Calculations on the Mn-Fe-Co compound MnFeCo2 (P4/mmm, no. 123) with r²SCAN yield a net magnetic moment μ of 2.27 Bohr magnetons per atom. Calculations on Nb2Co3As6 (niobium cobalt arsenide) (C2/m, no. 12) with r2SCAN+rVV10 yield a density of 7.95 g/cm³, a cohesive energy per atom of 4.54 eV per atom and a Fermi-level density of states of 0.443 per eV per atom. Experiment gives LaFeO3 (Pnma) a Néel temperature of 740 K (orthorhombic perovskite). Calculations on orthorhombic LaFeO3 (Pnma) (transition: Néel) with r2SCAN fit to orders, Monte Carlo yield an antiferromagnetic ordering temperature T_N by total-energy mapping of 780 K. With r²SCAN, we obtain for Ti5Ge (C2/m) a volume of 16.6 Å³ per atom. Calculations on Li2TaO3 (lithium tantalum oxide) (Pmc21, no. 26) with r²SCAN yield a volume of 9.3 Å³ per atom. With r2SCAN+rVV10, we obtain for TiVMoSe5 (titanium vanadium molybdenum selenide) (P21/m, no. 11) a volume of 20.2 Å³ per atom. Calculations on In2SnO5 (indium tin oxide) (P1, no. 1) with r2SCAN+rVV10 yield a net magnetic moment μ of 0.00 Bohr magnetons per atom. With r2SCAN+rVV10, we obtain for Mn2VTe5 (manganese vanadium telluride) (P1, no. 1) a density of 6.48 g/cm³, a formation energy ΔEcp relative to the most competing phases of 24 meV atom⁻¹, a cohesive energy per atom of 3.52 eV per atom and a Fermi-level density of states of 0.43 per eV per atom. Calculations on the Co-Al compound Co5Al (Cmmm, no. 65) with r²SCAN yield a shear modulus μ of 106 GPa and a modulus of elasticity of 267 GPa. In experiments on MgAl2O4 (Fd-3m), the density is 3.6 g/cm³ and the cohesive energy is 6.101 eV per atom. Calculations on MgAl2O4 (magnesium aluminate) (P21, no. 4) with r²SCAN yield a density of 2.73 g/cm³ and a cohesive energy per atom of 5.93 eV per atom. Calculations on AuAlP2 (P42/ncm) (no spin) with r2SCAN+rVV10 yield a theoretical Eg of 1.46 eV. With r2SCAN+rVV10, we obtain for Hg2Cu2SiSe5 (C2221, no. 20) an E_form of -0.26 eV per atom. With r2SCAN+rVV10, we obtain for Bi2Te (bismuth telluride) (P-3m1, no. 164) a theoretical Eg of 0.00 eV. Calculations on SO2F2 (Fmm2) with r2SCAN+rVV10 yield a net magnetic moment μ of 0.00 Bohr magnetons per atom. With r2SCAN+U, we obtain for In2CrO3 (P-1) an E_form of -1.75 eV per atom. In experiments on ZrC (Fm-3m), the shear modulus is 178 GPa (B1, 300 K) and the Young's modulus is 400 GPa (B1). Calculations on rock-salt ZrC (Fm-3m) with r²SCAN yield a shear modulus μ of 171.7 GPa and a modulus of elasticity of 413 GPa.